Simulation summary

Crystal & Space group & Theory & Result \\
\hline
rhombohedral CaBi$_{2}$SnO$_{6}$ & R3, No. 146 & r2SCAN shifted to the HSE06 gap & ordinary-ray index of refraction at a wavelength of 589 nm 2.30; refractive index n$_{c}$ at 589 nm 2.25 \\
Pb2Sn3S8 & C2/m & r2SCAN+rVV10 shifted to the HSE06 gap & 589 nm refractive index along an indicatrix axis inclined at 26° to a 3.11; refractive index along the b axis at 589 nm 3.20; refractive index at 589 nm at 45° to the c axis 3.31 \\
NaCuBr4 & P21/c & r2SCAN+rVV10 shifted to the HSE06 gap & 589 nm refractive index along an indicatrix axis inclined at 30° to a 2.07; refractive index along the b axis at 589 nm 2.11; refractive index at 589 nm at 59° to the c axis 2.93 \\
monoclinic Ba$_{2}$GeF$_{8}$ & C2/m, No. 12 & r2SCAN shifted to the HSE06 gap & 589 nm refractive index along an indicatrix axis inclined at 8° to a 1.50; refractive index along the b axis at 589 nm 1.51; refractive index at 589 nm nearly normal to the ab plane 1.52 \\